Within r2SCAN+rVV10, a freestanding Hf$_{0.5}$Zr$_{0.5}$O$_2$ membrane with (011) faces and 8 cation layers, derived from the polar oIII polymorph (Pca2_1) (polar axis c, Hf and Zr in alternate planes, with 1 × (F⁻ added on the positive face and H⁺ added on the negative face) per 37 Å² cell) (remark: not checked against measurements; sensitive to the arrangement of H; the k-mesh can miss a band edge) is found to have an electron affinity (from the bulk band edge, polarization's positive face) of 4.05 eV and an electron affinity (from the bulk band edge, polarization's negative face) of 1.57 eV.
Within HSE06 on r2SCAN+rVV10 geometries, a freestanding (001)-oriented tetragonal ZrO$_2$ (P42/nmc) thin film with a thickness of 2 cation layers (indexed on a 3.6 × 3.6 × 5.2 Å cell, bare) (remark: not checked against measurements; the k-mesh can miss a band edge) is found to have an electron affinity (from the bulk band edge, mean of both faces) of 2.47 eV.
a freestanding HfO$_2$ membrane with (110) faces and 7 cation layers, derived from the polar oIII polymorph (Pca2_1) (polar axis c, bare) was studied in one-shot HSE06 on r2SCAN+rVV10 orbitals and geometries (remark: not checked against measurements; the k-mesh can miss a band edge), where its electron affinity (from the bulk band edge, face with the higher vacuum level) equals 0.85 eV and its electron affinity (from the bulk band edge, face with the lower vacuum level) equals 0.73 eV.